{"compound": "karrooite (magnesium dititanate)", "system": "Zn_Ti center, on 1 of 12 sublattice sites", "method": "DSH", "calculated gap between filled and empty levels [eV]": 1.746, "net spin moment of the cell [μB]": 2, "largest spin moment on one atom [μB]": 0.727}
{"compound": "In4AlP4Sb", "space_group": "Cm", "method": "DFT (LDA)", "calculated gap between filled and empty levels [eV]": 0.000}
{"compound": "BaZnO2", "space_group": "Pnma", "system": "N substituting for O (3-fold site), 1 in 16", "method": "hybrid DFT (HSE06)", "calculated gap between filled and empty levels [eV]": 1.943, "net spin moment of the cell [μB]": 1, "largest spin moment on one atom [μB]": 0.524}
{"compound": "Cd3InGaO6", "space_group": "R3m", "system": "N substituting for O (site 5 of 6), 16.7% N", "method": "hybrid DFT (HSE06)", "calculated gap between filled and empty levels [eV]": 0.000, "net spin moment of the cell [μB]": 1, "largest spin moment on one atom [μB]": 0.917}
{"compound": "Hf₂ZrTiSe₈", "space_group": "P3m1, #156", "system": "V_Se⁰ center (site 1 of 8), 36-atom simulation cell", "method": "rev-vdW-DF2", "calculated gap between filled and empty levels [eV]": 0.000}
{"compound": "ZnSnSb2", "space_group": "I-42d", "system": "Pd substituting for Zn, 1 in 10", "method": "DFT (PBEsol)", "calculated gap between filled and empty levels [eV]": 0.000}
{"compound": "Ag₄Bi₂Sb₂TeSe₇", "space_group": "P1, #1", "system": "small pair separation", "method": "DFT (PBEsol)", "calculated gap between filled and empty levels [eV]": 0.000}
{"compound": "Ge₁₁Si₅", "space_group": "Cm, #8", "system": "V_Ge⁰ center (site 8 of 11), 48-atom simulation cell", "method": "DFT (PBEsol)", "calculated gap between filled and empty levels [eV]": 0.000}
{"compound": "AgAlTe₂ (silver aluminum telluride)", "space_group": "I4̄2d, #122", "system": "Fe_Al center, 25% Fe doping", "method": "PBEsol+U", "calculated gap between filled and empty levels [eV]": 0.000}
{"compound": "Y2Si2O7", "space_group": "P21/m", "system": "Sn substituting for Y, 1 in 8", "method": "DSH", "calculated gap between filled and empty levels [eV]": 2.871, "net spin moment of the cell [μB]": 1, "largest spin moment on one atom [μB]": 0.229}
{"compound": "BeCu₂SiTe₄", "space_group": "I4̄2m, #121", "system": "Zn_Cu center, on 1 of 8 sublattice sites", "method": "DFT (PBEsol)", "calculated gap between filled and empty levels [eV]": 0.000}
{"compound": "Mg2SiO4", "space_group": "Fd-3m", "system": "Co substituting for Si, 1 in 8", "method": "CAM-B3LYP", "calculated gap between filled and empty levels [eV]": 6.217, "net spin moment of the cell [μB]": 5, "largest spin moment on one atom [μB]": 3.279}
{"compound": "InGa₃PAs₃", "space_group": "Amm2, #38", "system": "Al_Ga center (next to 2 As and 2 P), on 1 of 12 sublattice sites", "method": "DFT (LDA)", "calculated gap between filled and empty levels [eV]": 0.098}
{"compound": "VTiTaO6", "space_group": "P42nm", "method": "hybrid DFT (HSE06)", "calculated gap between filled and empty levels [eV]": 2.504, "largest spin moment on one atom [μB]": 1.637}
{"compound": "Ba₄Bi₂S", "space_group": "C2/m, #12", "system": "V_S⁰ center, 28-atom simulation cell", "method": "SCAN+rVV10", "calculated gap between filled and empty levels [eV]": 0.000}
{"compound": "Ga₆N₂P₃As", "space_group": "P3m1, #156", "system": "V_P⁰ center (site 1 of 3), 36-atom simulation cell", "method": "HSEsol", "remark": "doubtful: the moment doesn't fit the electron count, so bands are partly filled on this k-mesh", "calculated gap between filled and empty levels [eV]": 0.000, "net spin moment of the cell [μB]": 1.5, "largest spin moment on one atom [μB]": 0.256}
{"compound": "SnS₂ (tin disulfide)", "space_group": "Fd3̄m, #227", "system": "Cu_Sn center, 25% Cu doping", "method": "hybrid DFT (HSE06)", "calculated gap between filled and empty levels [eV]": 0.000}
{"compound": "HgZnSTe", "space_group": "P63mc", "method": "DFT (PBEsol)", "calculated gap between filled and empty levels [eV]": 0.000}
{"compound": "Ga₇AlTe₃Se₅", "space_group": "P3m1, #156", "system": "Cl_Se center (site 4 of 5), 20% Cl doping", "method": "r²SCAN+D3(BJ)", "calculated gap between filled and empty levels [eV]": 0.000}
{"compound": "HfZr₃S₇Se", "space_group": "P3m1, #156", "system": "La_Zr center (site 1 of 3), on 1 of 9 sublattice sites", "method": "TASK", "calculated gap between filled and empty levels [eV]": 0.000}
{"compound": "AgVF6", "space_group": "R-3", "system": "neutral F vacancy, 32-atom cell", "method": "RS-DDH", "calculated gap between filled and empty levels [eV]": 2.084, "net spin moment of the cell [μB]": 1, "largest spin moment on one atom [μB]": 0.805}
{"compound": "SnGe₅Si₂", "space_group": "Amm2, #38", "system": "V_Ge⁰ center (site 3 of 4), 32-atom simulation cell", "method": "GFN1-xTB (tight binding)", "calculated gap between filled and empty levels [eV]": 0.000}
{"compound": "trirutile-type MgBi₂O₆", "method": "optB88-vdW", "calculated gap between filled and empty levels [eV]": 0.072}
{"compound": "Cu2HgO4", "space_group": "I41/a", "system": "Ag substituting for Hg, 1 in 4", "method": "DFT (LDA)", "calculated gap between filled and empty levels [eV]": 0.000}
{"compound": "SrN₆", "space_group": "Fddd, #70", "system": "S_N center (3-fold site), on 1 of 36 sublattice sites", "method": "DFT (PBEsol)", "calculated gap between filled and empty levels [eV]": 0.882}
{"compound": "chalcopyrite CuGaS2", "space_group": "I-42d", "system": "Re substituting for Ga, 1 in 8", "method": "DFT (LDA)", "calculated gap between filled and empty levels [eV]": 0.120}
{"compound": "PtGeS₂Se", "space_group": "C2/m, #12", "system": "P_S center (2-fold site), 8.33% P doping", "method": "GW (G0W0@r²SCAN)", "calculated gap between filled and empty levels [eV]": 0.782}
{"compound": "Pb₃CdSeTe₃", "space_group": "Amm2, #38", "system": "Ga_Pb center (next to 2 Se and 4 Te), on 1 of 12 sublattice sites", "method": "hybrid DFT (HSE06)", "calculated gap between filled and empty levels [eV]": 0.000}
{"compound": "RbSe", "space_group": "P31m", "system": "Bi substituting for Se (site 2 of 2), 1 in 18", "method": "hybrid DFT (HSE06)", "calculated gap between filled and empty levels [eV]": 0.881, "net spin moment of the cell [μB]": 1, "largest spin moment on one atom [μB]": 0.348}
{"compound": "In₇AlP₂Sb₆", "space_group": "Pm, #6", "system": "Mg_In center (site 3 of 7), on 1 of 14 sublattice sites", "method": "hybrid DFT (HSE06)", "calculated gap between filled and empty levels [eV]": 0.000}
{"compound": "In₃Ga₅TeSe₇", "space_group": "P3m1, #156", "method": "r²SCANh", "calculated gap between filled and empty levels [eV]": 0.610}
{"compound": "Pb₂SnS₂Se", "space_group": "Pm, #6", "system": "V_Se⁰ center (next to 4 Pb and 2 Sn), 24-atom simulation cell", "method": "DFT (PBEsol)", "calculated gap between filled and empty levels [eV]": 0.000}